First-principles data

Calculations on the cesium cobalt iodide Cs3CoI5 (#186) with DFT-PBE yield a ΔH_f of -1.07 eV per atom.